Computed values

r2SCAN predicts that N at the (11-24)[1-100] symmetric tilt grain boundary in hcp Ru (one solute atom per 0.65 nm²) (remark: not checked against measurements; the host has moments that may be an artifact) has a free-surface segregation energy from an interstitial site in bulk Ru (negative if bound) (solute left where the cleavage finds it) of -2.73 eV.